compound	space group	functional	V/N [A^3/atom]
C30H22Cl2N2O4Pt	P-1	r2SCAN+rVV10	10.8
Bi<sub>2</sub>GaIn<sub>6</sub>	C2/m, #12	r2SCAN+rVV10	27.1
tetragonal PuV4N4	#87	r²SCAN	10.7
NaTlPbCl6	P-31c	r2SCAN+rVV10	27.9
PuLaRbCl<sub>6</sub>	P-31c, #163	r2SCAN+rVV10	34.7
Rh<sub>2</sub>SbO<sub>6</sub>	P4<sub>2</sub>/mnm, #136	r²SCAN	10.9
Cu<sub>2</sub>Ba<sub>3</sub>P<sub>4</sub>	C2/m, #12	r²SCAN	23.1
Sr2Ga3Al	P-6m2	r²SCAN	26.2